First-principles data

According to DFT (r2SCAN), N1 Zr1 (space group Fm-3m, no. 225) (in compression along [100], other stresses relaxed) has a frequency of the softest non-translational phonon mode in a small supercell under 8% compressive strain (negative values denote imaginary modes) of 3.51 THz and a frequency of the softest non-translational phonon mode in a small supercell under 12% compressive strain (negative values denote imaginary modes) of 0.97 THz.